Computed values

Compound & Symmetry & Case & Theory & Remark & Result \\
\hline
silicon-I & - & Al$_\text{Si}$-F$_\text{i}$, in the q = 0 charge state & r2SCAN & such values missed their lab check; one k-point can split like atoms by about 0.3 eV; the frozen core may make Si's shifts 10 to 20% too large & initial-state Si 2p binding-energy shift from the perfect crystal (one atom 4.4 Å from the defect's centre) 0.10 eV \\
low quartz (silica) & - & F$_\text{O}$-Hf$_\text{Si}$, in the q = -1 charge state & r2SCAN & such values missed their lab check & initial-state Si 2p binding-energy shift from the perfect crystal (one atom 3.9 Å from the defect's centre) -0.68 eV; initial-state Si 2p binding-energy shift from the perfect crystal (one atom 4.1 Å from the defect's centre) -1.15 eV \\
beta-silicon nitride & P6$_{3}$/m, No. 176 & Ge$_\text{Si}$-v$_\text{N}$, charge state -3, at the N site coordinated by 3 Si at 1.73–1.74 Å & r2SCAN & such values missed their lab check; the frozen core may make Si's shifts 10 to 20% too large & initial-state Si 2p binding-energy shift from the perfect crystal (mean over 2 atoms 2.3 Å from the defect's centre) -2.49 eV; initial-state Si 2p binding-energy shift from the perfect crystal (one atom 3.0 Å from the defect's centre) -1.94 eV; initial-state Si 2p binding-energy shift from the perfect crystal (one atom 3.1 Å from the defect's centre) -1.95 eV; initial-state Si 2p binding-energy shift from the perfect crystal (one atom 3.2 Å from the defect's centre) -2.18 eV; initial-state Si 2p binding-energy shift from the perfect crystal (one atom 3.8 Å from the defect's centre) -2.08 eV \\
4H-silicon carbide & - & P$_\text{Si}$-v$_\text{C}$, 4H host, defect charge -1, C site (C–Si 4 × 1.89 Å) and Si site (Si–C 4 × 1.89–1.90 Å) & r2SCAN & such values missed their lab check; the frozen core may make Si's shifts 10 to 20% too large & initial-state Si 2p binding-energy shift from the perfect crystal (one atom 4.5 Å from the defect's centre) -0.52 eV \\